Calculated properties

Task: estimate the DFT-r2SCAN result for gamma-phase Ni2Zn11.
Answer: energy of formation -0.17 eV/atom